First-principles data

| compound | symmetry | case | functional | magnetic moment [μB per atom] |
|---|---|---|---|---|
| Hg2MnPN4 | Fmm2 | - | r2SCAN-L | 0.0 |
| CuMn2Se4 | Fd-3m | spins tetrahedral | PBEsol | 0.0 |